DFT results

r²SCAN run on the Σ51 (551)[1-10] symmetric tilt grain boundary in diamond-cubic Ge (remark: from thin grains and few k-points, so it can be tenths of an eV off) finished: calculated band gap = 0.10 eV